{"formula": "a free-standing (111) film of 2 cation layers cut from monoclinic (P21/c) HfO2", "case": "bare", "xc": "HSE06 on r²SCAN+rVV10 geometries", "remark": "not checked against measurements", "surface formation energy (mean of both faces) [J m⁻²]": 1.32, "energy measured from that of the bulk P21/c monoclinic structure [meV per cation]": 1001.1, "unsigned vacuum potential jump ΔV_vac between opposite faces [eV]": 0.00}